DFT results

When the (11-20) face of rhombohedral ordered Mg₀.₅Cd₀.₅Te (R3m) (4.6 Å thick layer) is calculated with hybrid DFT (HSE06), the electron affinity (EA) is 2.97 eV.
When neutral Ge on the Si site (GeSi) in rhombohedral ordered Ge₀.₈₇₅Si₀.₁₂₅ (R3m) (32-atom simulation cell, Si-rich chemical potentials) is calculated with DFT (PBE) (remark: doubtful), the formation energy E_f is -0.11 eV.
When Sc2InGaN4 (I4/mmm) is calculated with LAK (remark: doubtful: it includes the strain energy of another functional's geometry), the E_f is -1.01 eV per atom.
When SnGeSi8C10 (Pm) is calculated with revPBE (remark: doubtful: it includes the strain energy of another functional's geometry), the E_f is -0.03 eV per atom.
When a neutral N monovacancy (VN) in trigonal HfNbN₂ (P3m1) (calculated in a cell of 36 atoms) is calculated with DFT (PBE), the electronic density of states near the Fermi level (within about 0.4 eV) is 0.364 states/eV per atom.
When trigonal W₂ReO₉ (P-3m1) is calculated with LAK, the electronic density of states near the Fermi level (within about 0.4 eV) is 0.147 states/eV per atom.
We ran PET-OMat-S+D3(BJ) (machine-learned potential) on the (11-20) face of rhombohedral InGa₂Al₂Sb₅ (R3m) (6.6 Å thick layer) and found that its specific surface energy is 0.66 J/m2.
We ran EAM (force field) on the (100) face of orthorhombic TaW (Cmmm) (8.0 Å thick layer) and found that its specific surface energy is 2.65 J/m2.
As measured, Ag (phase not stated) has a work function of 4.5 eV (W0 in W = W0 + alpha T, extrapolated to 0 K, thermionic emission). When the (0001) face of 4H-Ag (P6₃/mmc) (7.0 Å thick layer) is calculated with PW91, the E_vac − EF is 4.54 eV.
When the (11-20) surface of YAlO3 (R-3c) (8.0 Å film) is calculated with PBE0@PBE, the computed energy band gap is 6.25 eV.
We ran hybrid DFT (HSE06) on Ge2N2O (Cmc21) and found that its computed largest eigenvalue gap in the neighborhood of the Fermi level is 3.971 eV and its computed energy gap between occupied and unoccupied states is 3.971 eV.
We ran PET-OMat-S (machine-learned potential) on Cs4Li2InGaCl12 (I4/mmm) and found that its E_f is -1.74 eV per atom.
Experimentally, SiO2 (amorphous) has an ionisation energy of 9.4 eV. When the (001) face of alpha-cristobalite SiO₂ (P4₁2₁2) (5.3 Å thick layer) is calculated with PBE0@PBE, the valence band maximum below the vacuum level is 9.72 eV.
When a neutral Cd monovacancy (VCd) in tetragonal Cd₂ZnS₂Se (I-4m2) (30-atom supercell, elemental reference states) is calculated with PBEsol+D3(BJ) (remark: doubtful: it includes the strain energy of another functional's geometry), the formation energy E_f is 3.43 eV.
We ran DFT (PBEsol) on the (111) surface of Cs2SnCl6 (Fm-3m) (5.8 Å film) and found that its valence band maximum below the vacuum level is 6.82 eV.
When rhombohedral YLu₃O₆ (R3) is calculated with MACE-MPA-0+D3(BJ) (machine-learned potential), the B0 is 157 GPa.